Crystal & Symmetry & Theory & Result & lab value \\
\hline
Na3GeTaSi3O12 & Ia-3 & r²SCAN & ρ 4.70 g/cc; ΔE vs. competing phases 17 meV per atom; cohesive energy (E_coh) 5.83 eV per atom & - \\
Mg2CaAs2 & P-3m1 & r²SCAN & ρ 3.40 g/cc; ΔE vs. competing phases -107 meV per atom; cohesive energy (E_coh) 3.39 eV per atom & density = 3.4 g/cm³ (Al2CaSi2 type, X-ray density) \\
GaCdLa & C2/m & r²SCAN & ρ 7.11 g/cc; ΔE vs. competing phases 34 meV per atom; cohesive energy (E_coh) 3.20 eV per atom; electronic density of states at the Fermi level N(E_F) 0.50 per eV per atom & - \\
TaGe & Pnma & r²SCAN & ρ 12.70 g/cc; ΔE vs. competing phases 264 meV per atom; cohesive energy (E_coh) 5.99 eV per atom; electronic density of states at the Fermi level N(E_F) 0.67 per eV per atom & - \\